DFT results

Calculations on SiF₄ on CH₃-terminated Si(111), all top-layer Si dangling bonds capped by CH₃ (0.87 intact molecules per nm²) with r²SCAN+rVV10 yield a shortest nonbonded distance from adsorbate Si to surface C of 3.42 Å and a largest change in Si-F bond length on adsorption of 0.002 Å.
Calculations on SiH3(NMe2) adsorbed on a free sheet of graphene (0.77 intact molecules per nm²) with r²SCAN+rVV10 yield a shortest nonbonded distance from adsorbate Si to surface C of 3.50 Å and a largest change in Si-H bond length on adsorption of 0.013 Å.